Simulation summary

InSnF5 (No. 75) by r2SCAN+rVV10 → V/N 17 Å3/atom
Ag3Co(CN)6 (No. 162) by r2SCAN, of the electrons alone, at long wavelengths → refractive index 1.803, optical anisotropy Δn 0.138
LiMg2In3 (No. 51) by r2SCAN → total solar absorptance of a smooth, flat surface 19 %, LSPR quality factor −ε′/ε″ (λ = 250 nm) 2.86, optical reflectance for 250 nm light 79 %, light transmittance τ_v of a layer of thickness 10 nm under daylight illumination 19 %, variation of reflectance R with polarisation at 250 nm 5 points
Li2MgPb3 (No. 164) by r2SCAN, from the optical spectrum → free-carrier plasma energy 8.65 eV
IrSbSe (No. 31) by r2SCAN+rVV10 → V/N 21 Å3/atom
CdTlSb (No. 194) by r2SCAN+rVV10 → D_calc 8.09 g/cc, energy above the convex hull of competing phases 61 meV/atom, cohesive energy per atom 2.20 eV/atom, total DOS at the Fermi energy 0.025 per eV per atom
KUO3F (No. 107) by the Bethe-Salpeter equation (on r2SCAN's bands) → Bethe-Salpeter binding energy E_b of the first singlet exciton 1.392 eV, first bright exciton energy above S_1 678 meV, total oscillator strength of the lowest bright exciton 1.21 per nm³, E(S_1) − E(T_1) 338.7 meV
NaLiMnSe2 (No. 156) by r2SCAN → V/N 22 Å3/atom
CuBe (No. 221), wavelength: 800, thickness: 10 by PBE → b* color value (+ yellow, − blue) 21, CIELAB chroma 23, total solar absorptance of a smooth, flat surface 12 %, VLT of a 10 nm film 64 %, width of the energy window where the principal components of Re ε differ in sign 0.00 eV
In2AsSeBr (No. 31) by HSE06 → heat of formation -0.6 eV/atom
RbSb(CO3)F2 (No. 1) by r2SCAN → V/N 18 Å3/atom
PdSbPo (R3) by PBEsol → D_calc 9.90 g/cc, total DOS at the Fermi energy 0.44 per eV per atom
BaTi2SnO6 (R3m) by r2SCAN → V/N 13 Å3/atom
Na2TlGaTe4 (No. 121) by HSE06 → calculated direct gap E_g^dir 0.66 eV
Na3PO4 (Pmn21) by r2SCAN → highest piezoelectric coupling k² for thickness-longitudinal vibration 9.9 %, piezoelectric charge coefficient d_33 along the direction of its maximum 12.8 pC/N, e_33,max 0.63 C/m2, largest transverse piezoelectric stress coefficient e31,f of a film clamped in plane 0.62 C/m2, g_33,max 238.4 mV m/N, highest thin-film figure of merit for energy harvesting (e31,f²/ε) 8.4 GPa
La2MgSi2Te2 (No. 166) by r2SCAN → electron-phonon resistivity at 300 K 45 μΩ cm
Ho2Ag3Cd2Al (R-3m) by r2SCAN → heat of formation -0.3 eV/atom
K2TlAsS3 (No. 198) by r2SCAN+rVV10 → G-modulus 9.9 GPa, Young's modulus E 25 GPa
Na2Li4Br3Cl3 (No. 8) by r2SCAN → V/N 25 Å3/atom
NaTl2Sn (No. 225) by r2SCAN → heat of formation -0.1 eV/atom
Li2PdN (No. 191) by r2SCAN → D_calc 4.73 g/cc, energy above the convex hull of competing phases 155 meV/atom, cohesive energy per atom 3.26 eV/atom, total DOS at the Fermi energy 0.35 per eV per atom
LiZn2BO4 (Pmn21) by r2SCAN → r2SCAN-calculated ε_inf 3.35
BaSrBe4P4 (P4/mmm), temperature: 300 by r2SCAN → mean fractional phonon linewidth at T = 300 K from r²SCAN Boltzmann transport calculations 1.6 %, phonon MFP at 50% of cumulative κ_L at 300 K from the Boltzmann transport equation with r2SCAN 8.4 nm
CsSnCl3 (No. 167) by r2SCAN+rVV10 → heat of formation -1.7 eV/atom